[rev-vdW-DF2] trimethylchlorosilane adsorbed on clean TiC(100), coverage 0.82 per nm², intact (remark: at best metastable, as a reacted form is lower in r2SCAN+rVV10): shortest bond length between an Cl atom of the adsorbate and an Ti atom of the surface = 2.85 angstrom